InGaZnO4 in a low-density amorphous state at 4.75 g/cm³, O atom (bonded to 1 In and 2 Ga; 3.05 Å from the defect) at interstitial H (charge -1; as a hydroxyl; nearest metals Zn at 2.5 Å, In at 2.8 Å, Ga at 2.9 Å, In at 2.9 Å and Ga at 3.5 Å)
functional: LAK on r²SCAN geometries
remark: such values missed their lab check; a learned potential made the glass; it may ionize in a larger cell; metals trap two of the electrons, and in HSE06 such forms are almost never as stable as charge +1; includes a lasting rearrangement of the glass
¹⁷O C_Q: 5.08 MHz